First-principles data

Calculations on a complex of an interstitial carbon atom and a substitutional tin atom in Si (charge +1, Cs symmetry, local vibrational mode: the 2nd highest of 2) with RPBE at r²SCAN's lattice yield a harmonic wavenumber for a supercell of 64 lattice sites with single-k-point sampling of 777 cm⁻¹.